Simulation summary

Q: What does DFT (PBEsol) give for AuAg4Sn in C2/m, #12?
A: The formation energy per atom is -0.05 eV/atom.

Q: What does BEEF-vdW give for ScPdIn5 in P4/mmm, #123?
A: The formation energy per atom is -0.29 eV/atom.

Task: estimate the PET-OMat-S+D3(BJ) (machine-learned potential) result for Cd3Mg2SeTe4 in I-4m2, #119.
Answer: formation energy per atom -0.61 eV/atom

Q: What does r2SCAN meta-GGA give for Zn2Cd2STe3 in C2, #5?
A: The formation energy per atom is -0.62 eV/atom.